When the nickel aluminum oxide NiAl2O4 in I41/amd is calculated with PBEsol, the cell parameter a is 5.705 Å and the cell parameter along the c axis is 8.070 Å.